r2SCAN molecular dynamics run on graphite (0001), one impact of a neutral 48 eV Ar atom, incidence along the surface normal, impact parameters of 0.08 Å and 1.36 Å with respect to two first-layer C atoms, surface temperature 0 K, depth counted downward from the top host atom (remark: one trajectory, not a mean) finished: kinetic energy of the slab (at 38.5 fs) = 10.71 eV, kinetic energy of the slab (at 80.7 fs) = 18.27 eV, kinetic energy of the slab (at 93.7 fs) = 14.76 eV, kinetic energy of the slab (at 105.2 fs) = 14.29 eV, kinetic energy of the slab (at 125.3 fs) = 14.36 eV, kinetic energy of the slab (at 135.3 fs) = 17.98 eV
DFT-r2SCAN run on extra aluminum atom in compacted amorphous SiO2, q = +3, midgap Fermi level, mean over the most stable site in each supercell (remark: not checked against measurements; the glass is a bond-switching model) finished: solution energy (against bulk Al) = 3.11 eV, solution energy (against a free Al atom) = -0.48 eV
r2SCAN+rVV10//rev-vdW-DF2 run on ScHCp2 adsorbed on Al/Sc-terminated Al3Sc(111) (remark: the same calculation in rev-vdW-DF2 missed its lab check) finished: formation energy (against Sc(s), CH4(g) and H2(g)) = 8.79 eV
HSE06-D3(BJ)//r2SCAN+rVV10 run on YF3 (010) surface, reaction Y(NMe2)2* + F* + HNMe2(g) → Y(NMe2)3* + HF(g) at a top Y atom (originally bonded to 8 F), 1.66 nm² surface cell (remark: not checked against measurements; a state may be metastable) finished: reaction energy of the ligand's uptake = 3.31 eV
ωB97X-D3(BJ) run on homogeneous gas reaction in which In(CH3)3 and SiH(CH3)3 swap ligands to yield InH(CH3)2 and Si(CH3)4 finished: In-C distance (reacting bond in the first reactant) = 2.15 Å, In-C Mayer bond order (reacting bond in the first reactant) = 1.03, Hirshfeld charge on the In in the first reactant = 0.60 e, Si-H distance (reacting bond in the second reactant) = 1.49 Å, Si-H Mayer bond order (reacting bond in the second reactant) = 0.94, Hirshfeld charge on the Si in the second reactant = 0.36 e
LC-ωPBE-D3(BJ)/SMD//B3LYP-D4 run on forward reaction of the aqueous equilibrium Si(OH)3(OB(OH)2) + H2O2 ⇌ B(OH)2(OOH) + Si(OH)4, purely implicit solvation in pure water, undissociated molecules at 1 M (remark: checked against only a few measurements) finished: Gibbs energy of reaction at 25 °C = 7.6 kJ/mol
r2SCAN+rVV10 run on uncovered Mo(110) surface, reaction MoOCl4 → MoOCl3* + Cl* (dissociative adsorption), 1.12 nm² surface cell (remark: this method missed its lab check on barriers; no saddle was found) finished: activation barrier (from the start of the path) = 0.00 eV
DFT-r2SCAN run on diamond cubic silicon, Ta at a substitutional site, spin magnetic moments of 1 and 2 μB in charge states 0 and -1, respectively (remark: such values missed their lab check) finished: emission width at 0 K (electron capture at charge 0) = 0.06 eV, emission width at 0 K (hole capture at charge -1) = 0.06 eV
B2GP-PLYP-D3(BJ)//ωB97X-D3(BJ) run on gaseous MoFCl5, name: pentachlorofluoromolybdenum (remark: not checked against measurements) finished: adiabatic ionization energy = 10.12 eV, vertical electron affinity = 4.21 eV, adiabatic electron affinity = 4.49 eV, anion vertical detachment energy = 4.50 eV
r2SCAN+rVV10 run on hydrogenated amorphous silicon carbon nitride (SiCN:H) with 39 at.% H (model composition Si36N22C28H54), reaction Si-CH3 + HBr → Si-Br + CH4 of one molecule with one Si-CH3 bond, a single 1.87 Å bond, picked for its low product energy, between the attacked Si (bound to 2 N, 2 C) and the leaving C (bound to 3 H, 1 Si, angles to the bond 110°, 111°, 113°) (remark: this method missed its lab check on reaction energies; the glass is a bond-switching model) finished: reaction energy (from the free gas and the empty glass, with the by-product removed to the gas, negative if favourable) = -1.37 eV
ωB97M-V//ωB97X-D3(BJ) run on the gas-phase dissociation GaHCl2 → GaCl2 + H (remark: not checked against measurements) finished: bond dissociation energy at 0 K = 3.27 eV
DFT-r2SCAN run on zincite (zinc(II) oxide), P replacing O, charge-state-specific ground-state geometry (remark: not checked against measurements) finished: relaxation volume (charge -1, Fermi level at the valence band top) = 12.6 Å³, relaxation volume (charge -1, Fermi level at the conduction band bottom) = 10.9 Å³, slope of the formation energy with tensile biaxial strain in the (001) plane (charge -1, Fermi level at the valence band top) = -105 meV/%, slope of the formation energy with tensile strain under uniaxial stress along [100] (charge -1, Fermi level at the valence band top) = -28 meV/%